First-principles data

When substitutional Hf on the Ca site (Hf_Ca) (10-fold site) in Ca3SiO (Imma) (substituted fraction x = 1/18) is calculated with PBEsol, the computed energy gap between occupied and unoccupied states is 0.000 eV.

We ran PBEsol on substitutional Bi on the Te site (Bi_Te) in RhGeTe (Pbca) (substituted fraction x = 1/8) and found that its computed energy gap between occupied and unoccupied states is 0.000 eV.

When substitutional Sc on the Y site (Sc_Y) in GdFeO3-type YTiO3 (substituted fraction x = 1/8) is calculated with r2SCAN0, the computed energy gap between occupied and unoccupied states is 3.341 eV, the total magnetization of the cell is 8 Bohr magnetons and the maximum local spin moment is 0.749 Bohr magnetons.

We ran PBEsol on substitutional P on the O site (P_O) (site 3 of 4) in h-YInO3 (substituted fraction x = 1/18) and found that its computed energy gap between occupied and unoccupied states is 0.051 eV.

When substitutional Cl on the Se site (Cl_Se) in Hg4SeTe3 (Pmn21) (substituted fraction x = 1/4) is calculated with LDA, the computed energy gap between occupied and unoccupied states is 0.000 eV.

When substitutional Zr on the La site (Zr_La) in La2FeSnO6 (R-3) (substituted fraction x = 1/6) is calculated with HSE12s (remark: not the ground state), the computed energy gap between occupied and unoccupied states is 2.754 eV, the total magnetization of the cell is 13 Bohr magnetons and the maximum local spin moment is 4.265 Bohr magnetons.

We ran HSE06 on substitutional N on the O site (N_O) (site 5 of 6) in Sr4Hf3TiO12 (P-1) (substituted fraction x = 1/24) and found that its computed energy gap between occupied and unoccupied states is 2.319 eV, its total magnetization of the cell is 1 Bohr magnetons and its maximum local spin moment is 0.698 Bohr magnetons.

When substitutional In on the Si site (In_Si) (6-fold site) in HfGe2Si3N8 (C2/m) (substituted fraction x = 1/6) is calculated with r²SCAN, the computed energy gap between occupied and unoccupied states is 0.000 eV.

We ran HSE12s+SOC on Se substituting for Te (site 1 of 3) in W3MoS5Te3 (P3m1) (1 in 9) and found that its computed energy gap between occupied and unoccupied states is 0.041 eV.

We ran rev-vdW-DF2 on TaNb3P4 (P1) and found that its computed energy gap between occupied and unoccupied states is 0.000 eV.

When a neutral In vacancy (site 2 of 4) in In2GaAs3 (Pm) (24-atom cell) is calculated with SCAN+rVV10, the computed energy gap between occupied and unoccupied states is 0.000 eV.

When hexagonal-diamond Ge is calculated with WC, the computed energy gap between occupied and unoccupied states is 0.026 eV.

When substitutional S on the N site (S_N) in Ga4NP2As (Pm) (substituted fraction x = 1/4) is calculated with HSE06, the computed energy gap between occupied and unoccupied states is 0.000 eV.

When a neutral Ge interstitial in CoGeTe (Pbca) (24-atom cell) is calculated with HSE06, the computed energy gap between occupied and unoccupied states is 0.000 eV.

When Ga6As5Sb (Pm) is calculated with SOGGA, the computed energy gap between occupied and unoccupied states is 0.000 eV.

We ran r²SCAN on Sn substituting for Bi in In2AsBi (P-4m2) (1 in 8) and found that its computed energy gap between occupied and unoccupied states is 0.000 eV.